Simulation summary

Formula & System & Functional & Remark & Result \\
\hline
bilayer of HfSSe (S-Hf-Se from the bottom) on HfSSe (Se-Hf-S from the bottom) in AcB CbA stacking & stacking sequence read from the bottom up, capital letters denote anions & r2SCAN+rVV10 & not checked against measurements & calculated band gap 0.97 eV \\
amorphous 2:1:2 indium-gallium-zinc oxide & O atom (bonded to 1 In and 3 Zn; 3.47 Å from the defect) at an O vacancy (charge 0; the missing O was bonded to 1 In, 1 Ga and 1 Zn; nearest metals Ga at 1.7 Å, Zn at 1.8 Å, Zn at 2.6 Å, In at 2.9 Å and Ga at 3.7 Å) & LAK on r2SCAN geometries & such values missed their lab check; a learned potential made the glass & quadrupole coupling C_Q of ¹⁷O -2.09 MHz \\